DFT results

Crystal, Symmetry, Case, Theory, Remark, Result
zinc-blende ZnS, F-43m, -1% [110] uniaxial strain, r²SCAN+D3(BJ), -, strain energy Es 0.700 meV per atom; σ_uniaxial (tensile > 0) -1.018 GPa
CoO, R3m, (0001) in-plane biaxial strain of -3%, rigid-ion Morse (force field), doubtful, strain energy Es 15.41 meV per atom; avg. in-plane stress (+ = tension) -7.080 GPa